Simulation summary

Crystal & Space group & System & Theory & Remark & Work function [eV] \\
\hline
Rb$_2$CdF$_2$Cl$_2$ & - & (100)-oriented film, thickness: approx. 9 Å, indexing: ordered cell, substitution: Cu for outermost Cd & PBEsol & doubtful & 5.26 \\
tetragonal Zr$_2$Pd$_2$AlSb (1 1 0) & I$\bar{4}$2d & 11.0 Å thick layer & LDA & - & 4.14 \\